We ran r²SCAN on SrPdPtAl2 in P4/nmm and found that its formation enthalpy is -0.95 eV/atom.
When YFe2Co9 in P4/mbm, No. 127 is calculated with r²SCAN, the formation enthalpy is -0.07 eV/atom.
When MnNi4Pt in F-43m, No. 216 is calculated with r²SCAN, the formation enthalpy is -0.14 eV/atom.
We ran r²SCAN on La6Rh3C in P21/c, No. 14 and found that its formation enthalpy is -0.52 eV/atom.
When C8H10K2N2Zn in C2/c, No. 15 is calculated with r2SCAN+rVV10, the formation enthalpy is 0.10 eV/atom.
When NaAm3I8 in R-3m is calculated with r2SCAN+rVV10, the formation enthalpy is -1.55 eV/atom.
When Ni3PdCu in C2/m, No. 12 is calculated with r²SCAN, the formation enthalpy is 0.03 eV/atom.
We ran r²SCAN on GdPdAl in Pnma and found that its formation enthalpy is -0.86 eV/atom.
We ran r²SCAN on InGa5Sn in P4/mmm, No. 123 and found that its formation enthalpy is 0.17 eV/atom.
When Cu3Al in I4/mmm, No. 139 is calculated with r²SCAN, the formation enthalpy is -0.20 eV/atom. Experiment gives Cu3Al (phase not stated) a formation enthalpy of -16.8 kcal/mol (298 K).
When BiSbF8 in P21/m, No. 11 is calculated with r2SCAN+rVV10, the formation enthalpy is -2.56 eV/atom.
We ran r²SCAN on CsAgAlF6 in Pnma, No. 62 and found that its formation enthalpy is -2.89 eV/atom.
We ran r²SCAN on Na7PaS6 in R3, No. 146 and found that its formation enthalpy is -1.47 eV/atom.
We ran r2SCAN+U+rVV10 on NiIBr in P63mc, No. 186 and found that its formation enthalpy is -0.45 eV/atom.
When YSc2In in I-4m2, No. 119 is calculated with r²SCAN, the formation enthalpy is -0.30 eV/atom.
We ran r²SCAN on BaAl2GeSi in P3m1, No. 156 and found that its formation enthalpy is -0.41 eV/atom.
We ran r²SCAN on LaAuZn in Pnma, No. 62 and found that its formation enthalpy is -0.72 eV/atom.
When YPdAl4 in Cmcm, No. 63 is calculated with r²SCAN, the formation enthalpy is -0.64 eV/atom.
When BaTaF7 in Pa-3, No. 205 is calculated with r²SCAN, the formation enthalpy is -3.85 eV/atom.
When ordered Cs0.75Li0.25F in C2/m, No. 12 is calculated with r²SCAN, the formation enthalpy is -2.93 eV/atom.
When CuAu2GeSe4 in I-4, No. 82 is calculated with r²SCAN, the formation enthalpy is -0.12 eV/atom.
When Mn6Si2B in P-62m, No. 189 is calculated with r²SCAN, the formation enthalpy is -0.31 eV/atom.
We ran r²SCAN on PrMg2 in Fd-3m, No. 227 and found that its formation enthalpy is -0.14 eV/atom.
When Rb2Y2NpO6 in C2/m, No. 12 is calculated with r²SCAN, the formation enthalpy is -3.13 eV/atom.
When Zr3Co2Zn in P4/mmm, No. 123 is calculated with r²SCAN, the formation enthalpy is -0.31 eV/atom.
When ScMnPd2 in Fm-3m, No. 225 is calculated with r²SCAN, the formation enthalpy is -0.71 eV/atom.
When Nb3Sb3O13 in Cm, No. 8 is calculated with r²SCAN, the formation enthalpy is -2.23 eV/atom.
When C6H18Cl2O6P2Pd in Cc, No. 9 is calculated with r2SCAN+rVV10, the formation enthalpy is -0.61 eV/atom.
We ran r²SCAN on Tm6WO12 in R-3 and found that its formation enthalpy is -3.73 eV/atom.
We ran r²SCAN on Ta3S4 in C2/m, No. 12 and found that its formation enthalpy is -1.08 eV/atom.
When Pt3AuSn6 in R-3m, No. 166 is calculated with r²SCAN, the formation enthalpy is -0.42 eV/atom.
When K4AuHI2 in P2/m, No. 10 is calculated with r2SCAN+rVV10, the formation enthalpy is -0.91 eV/atom.